With optB88-vdW, we obtain for Pt$_3$S$_2$Se$_2$Te$_2$ (space group P3m1, no. 156) a DOS within ~0.4 eV of E$_F$ of 0.284 states/eV per atom.
Calculations on Cd$_9$Hg$_6$Te$_2$Se$_{13}$ (space group Cm, no. 8) (far pair) with r²SCAN+SOC (remark: doubtful: it includes the strain energy of another functional's geometry) yield a pair binding energy (negative = bound) of -0.161 eV.
Calculations on $\mathrm{v_{Np}}^{0}$ in NpGe$_3$ (space group P4/mmm, no. 123) (32-atom cell) with hybrid DFT (HSE06) yield a DOS within ~0.4 eV of E$_F$ of 0.402 states/eV per atom, a near-E$_F$ spin polarization of 2.62 %, a cell spin magnetic moment of 3.977 Bohr magnetons and a maximum site-projected spin moment of 3.460 Bohr magnetons.
With r²SCAN+D3(BJ)-ATM, we obtain for a (100)-oriented surface of CaCuSn (space group P4/nmm, no. 129) (4.4 Å film) (remark: doubtful) a DOS within ~0.2 eV of E$_F$ of 0.553 states/eV per atom.